| formula | system | method | remark | ΔI<sub>IR</sub> gained per cell (equal-height single line) [km/mol] |
|---|---|---|---|---|
| bare Si(100), with buckled dimers (p(2×2)) | gain peak (mostly the rock of CH3 bonded to N) in the infrared difference spectrum (after less before, reacting groups only, field normal to the surface, 20 cm-1 line width) of the step Hf(NEtMe)4 → Hf(NEtMe)3* + NEtMe*, 1.2 nm² cell | r2SCAN+rVV10 | not checked against measurements; the product may have lower forms | 9.8 |